Simulation summary

| Formula | Space group | Case | Functional | Remark | Result |
|---|---|---|---|---|---|
| bare tungsten (110) substrate | - | band of the rock of CH2 bonded to C and Ru (mixed with the rock of CH3 bonded to C; C-C stretch of CH3 bonded to C; the higher in wavenumber of 2 such; one mode per cell) at the reacting site after the step Ru(dmbd)(CO)3 → Ru(dmbd)(CO)2* + CO* (dmbd = 2,3-dimethylbutadiene), in-plane cell area of 1.1 nm² | r2SCAN+rVV10 | not checked against measurements; the product may have lower forms | absolute IR intensity A per cell (E-field perpendicular to the surface) 0.2 km/mol |
| amorphous InGaZnO_x (In/Ga/Zn molar ratio 4/2/3) | - | O atom (bonded to 3 In and 1 Zn; 3.03 Å from the defect) at an O vacancy with one H 2.2 Å away (charge -1; as H on metal; the missing O was bonded to 2 In and 2 Ga; the metals nearest to the vacant site are In at 1.5 Å, Zn at 1.7 Å, In at 2.3 Å, Ga at 2.8 Å and Ga at 3.7 Å) | LAK on r2SCAN geometries | such values missed their lab check; a learned potential made the glass; metals trap two of the electrons, and in HSE06 such forms are almost never as stable as charge +1; the sign means little, as η is near 1 | nuclear quadrupole coupling constant C_Q of ¹⁷O 1.64 MHz |
| H at an interstitial site in amorphous In-Ga-Zn oxide (In:Ga:Zn = 4:1:1 at. ratio) | - | sample #5, 174 atoms | r2SCAN + transition-state theory | a learned potential made the glass; the activation energy is too high, to judge by measurements | log10 D0 (cm²/s), q = +1, 100–400 °C -1.8 |
| Zn2SnO4 (P4122) doped with 1.5×10^21 cm^-3 Ga on Zn sites (6.25% substitution) | - | dopants: neutral and periodic, site neighbors: 6 O, lattice: undoped r2SCAN, site symmetry: 2, SOC: off | LAK on r2SCAN geometries | the same calculation in HSE06 missed its lab check; another form is close in energy, and other methods may prefer it | calculated change in the gap between the host-like VBM and CBM on doping -0.037 eV |
| cubic cobalt disilicide (CoSi2) | Fm-3m | V_Si–B complex, B coordination: 4 Co + 3 Si | RPBE on rescaled r2SCAN geometries | not checked against measurements; the lowest interstitial has a host atom off its site, which may take a high barrier to reach; in the undisturbed crystal it would dissolve less, bind to vacancies much more strongly and perhaps move faster | vacancy trapping energy of interstitial boron neglecting zero-point energy (positive when trapping is favorable) 1.23 eV; vacancy trap binding energy for the boron interstitial (attraction positive, r2SCAN ZPVE included) 1.22 eV |
| OH⁻-mediated scission of the Si–Sb bond in SiF3–SbH2 in water (Si:Sb cluster model) | - | 3 added explicit waters, c(etchant) = 1 mol/L, along the associative path | DLPNO-CCSD(T)/CBS//B3LYP-D4 plus ωB97M-V/SMD solvation | this method missed its lab check | ΔGPC relative to isolated reactants (T = 25 °C) -145.7 kJ/mol |
| zircon-type hafnium orthosilicate | - | pair made of oxygen-site nitrogen and an interstitial hydrogen atom, q = +2 | r²SCAN | such values missed their lab check | O 1s binding energy shift relative to defect-free bulk in the initial-state approximation (single atom 1.7 Å from the defect centre) 3.68 eV; Si 2p binding energy shift relative to defect-free bulk in the initial-state approximation (single atom 2.0 Å from the defect centre) 0.97 eV; oxygen 1s initial-state core-level shift (CLS) in binding energy with respect to the pristine crystal, for the one atom with the lower value among 2 inequivalent types 2.3 Å from the center of the defect 0.62 eV; O 1s BE shift vs. defect-free bulk in the initial-state approximation (single atom 2.3 Å from the defect centre, higher-valued of 2 environments at this distance) 0.72 eV; O 1s binding energy shift relative to defect-free bulk in the initial-state approximation (single atom 2.5 Å from the defect centre) 0.70 eV; O 1s binding energy shift relative to defect-free bulk in the initial-state approximation (single atom 2.6 Å from the defect centre) 0.65 eV |
| H added to a regular As-As bond near the interface of Al2O3 on the As-terminated (001) face of GaAs | - | 1.0 Å beneath the top (001) surface of GaAs, As-terminated, in contact with Al2O3, interface 1 | TASK | one site in one model; shallow levels aren't counted | stable charge state q for EF anywhere in the GaAs band gap -1 e |
| bare TiC(100) | - | ordered monolayer of the phosphonic acid C12H27O3P (R-PO(OH)2 → RPO3H* + ½ H2, R = dodecyl), 3.57 molecules per nm², 1 per cell | optB88-vdW on rev-vdW-DF2 geometries | this kind of calculation missed its lab check; such changes were mostly too negative; noisy by about 0.05 eV | overlayer-induced change in work function ΔW -0.15 eV |
| Zr_Al at the 180° (21-30) domain wall in wurtzite AlN | - | IDB* wall with one kink per 2.5 unit cells, moving by kink propagation, q = +1, wall area per defect 123 Å² | HSE06 on r2SCAN+rVV10 geometries | not checked against measurements; uncorrected for its images' field, which can attract the wall | binding energy of the defect to the domain wall, positive for attraction 0.080 eV; absolute energy difference between the two domains 0.001 eV |
| the reaction CH3CH2CH2C* → CH3CH2CHC* + H* on Rh(100) | - | - | optB88-vdW//rev-vdW-DF2 | the same calculation in rev-vdW-DF2 missed its lab check | forward activation barrier from the adsorbed reactant 0.66 eV |
| bare molybdenum (110) substrate | - | band of the rock of CH3 bonded to Mo and Si (the 3rd highest in wavenumber of 3 such; one mode per cell) at the reacting site before the step Cl* + SiMe3* → SiMe3Cl (earlier: SiMe3Cl dissociates at its bond to Cl), in-plane cell area of 1.1 nm² | PBEsol | not checked against measurements | absolute IR intensity A per cell (E-field perpendicular to the surface) 0.0 km/mol |
| adsorbate-free Al(111) surface | - | ordered monolayer of the sulfonic acid C6H6O3S (R-SO3H → RSO3* + ½ H2, R = phenyl), 4.84 molecules per square nanometre, with 2 in the computational cell | r2SCAN+rVV10 on rev-vdW-DF2 geometries | not checked against measurements | bare-surface work function Φ0 4.16 eV |
| dissociation of adsorbed CHNH2 into adsorbed NH2 and CH on the Al-terminated NiAl(100) surface | - | - | r2SCAN+rVV10//rev-vdW-DF2 | not checked against measurements | ΔE_rxn (species adsorbed separately) -1.51 eV |
| indium gallium oxide (amorphous, 3 In per 1 Ga) | - | In atom (bonded to 6 O at 2.12 to 2.36 Å) (the lower in coupling of 2 such), undefected host, quenched structure no. 6 | HSE06 on r2SCAN geometries | such values missed their lab check, which had only other elements; a learned potential made the glass | nuclear quadrupole interaction constant C_Q(¹¹⁵In) -160 MHz |
| (-111)-oriented monoclinic ZrO2 after surface hydroxylation (4.5 × 10¹⁴ OH/cm² in bridging sites) | - | surface Zr atom (bonded to 6 O; 1.4 Å below the adsorbate-free surface's top heavy atom) beside intact adsorbed EtCOOH, coverage = 0.75/nm2 | r2SCAN on r2SCAN+rVV10 geometries | at best metastable, as a reacted form is lower; a bond of the surface opens | net Bader charge of the zirconium atom in the ground state 2.64 e; Bader charge of Zr with the core hole (hole charge included) 2.68 e |
| clean GaN(10-10) surface | - | ordered monolayer of the phosphonic acid C6H6F9O3P (R-PO(OH)2 → RPO3H* + H*, R = 1H,1H,2H,2H-perfluorohexyl, H* on a surface anion), 3.04 molecules per square nanometre, with 1 in the computational cell | r2SCAN+rVV10 on rev-vdW-DF2 geometries | this kind of calculation missed its lab check; such changes were mostly too negative; protons moved, so the layer isn't quite the equation's product | work function shift ΔΦ on coating (vacuum-level step, excluding band bending) 2.44 eV |
| the second transition state in the aqueous cleavage of the Si-O bond of Si(OH)3-OGe(OH)3 (a cluster model of SiGe's oxide) by two HF | - | 3 further explicit waters, etchant at 1 mol/L, its parts already together, associative path; at this point: Si-O breaks and H transfer | ωB97M-V/SMD//B3LYP-D4 | - | WBI(Si–O_leaving) 0.19; partial charge on the central Si from IAO population analysis 1.97 e; partial charge on the leaving oxygen from intrinsic atomic orbital analysis -0.84 e |
| AlAs (F-43m) with Se on 6.25% of the As sites (1.4×10²¹ cm⁻³) | - | periodic array of neutral dopants, at the undoped r2SCAN lattice, no spin-orbit coupling | LAK on r2SCAN geometries | not checked against measurements | impurity scattering potential for electrons (rms matrix element times cell volume) at q = 1.11 Å⁻¹ and 0.00 eV from the conduction band edge 50 eV Å³ |
| hexagonal lanthanum(III) oxide | - | boron diffusing interstitially, path: the lowest for long-range travel within one plane, charge -1 | r²SCAN | a change of spin could lower the barrier; a rival form or path lies close; the supercell may bias an open shell's anisotropy; not checked against measurements | ΔP_min, lowest principal value of the transition-state elastic dipole tensor less the orientational average of the ground-state one (P > 0 for expansion) -13.0 eV; middle eigenvalue of ΔP = P_saddle − ⟨P_ground state⟩, with ⟨ ⟩ the average over orientations (positive for lattice expansion) -8.5 eV; maximum eigenvalue of the elastic dipole difference P_saddle − ⟨Pgs⟩, with ⟨ ⟩ the average over orientations (positive = expansive) -3.5 eV |
| InGaZnO4 | P2/m | Li on Zn's site next to interstitial F, with its cations ordered, net spin 3 μB at charge +1 and 2 μB at charge 0, in a metastable form at charge 0 | DD-r2SCAN | the same atoms are lower as another defect; such values missed their lab check | vertical emission energy for recombination of a conduction band electron with the defect in charge state +1 1.73 eV; vertical excitation energy from the VBM to the defect level, initial charge state +1 2.35 eV |
| HF/HCl-induced Si–N scission in Si(CH3)(OH)2-NHSiH3 (a cluster mimicking SiCN) in aqueous medium | - | associative reaction path, 1 M etchant as a preformed complex, 3 added explicit waters | PBE0-D3(BJ)/SMD//B3LYP-D4 | this method missed its lab check; the change with temperature is unreliable; ωB97M-V's Si-N barriers are far below those from measured etch rates | log10 of the Eyring rate constant per bond (s⁻¹) at 80 °C and 1 M preassociated etchant 7.1 |
| the reaction Ir(Cp)* + O* → Ir(cyclo[CCHCHCHCH])* + OH* on Ir(100) | - | - | harmonic transition-state theory on r2SCAN+rVV10//rev-vdW-DF2 | the same calculation in rev-vdW-DF2 missed its lab check on barriers; an adsorbate's ring lies on the surface, and has nearly left its metal | log10 of the reverse reaction rate per site in s⁻¹ at unit coverages and 300 °C 1.2 |
| amorphous SiCN:H dielectric whose H atomic fraction is 21% (represented by Si46N32C26H28) | - | reaction Si-N + H2 → Si-H + H-N of one molecule with one Si-N bond, 3-bond average, typical sites | rev-vdW-DF2 on r2SCAN+rVV10 geometries | the same calculation in r2SCAN+rVV10 missed its lab check on reaction energies; the glass is a bond-switching model; this glass's gap and easiest reactions may be those of defects; many such bonds gave no path; at some sites the attacked bond doesn't fully break | ΔE_rxn (vs. free molecule + empty glass, negative = favourable) 1.47 eV |